compound  symmetry  theory  atomic volume [Å3/atom]
Cs4Mg2Cd2Sb3As  Fmm2, orthorhombic  PET-OMat-S (machine-learned potential)  37